Simulation summary

TiPtSSe3 (P3m1) by rVV10 => B0 44 GPa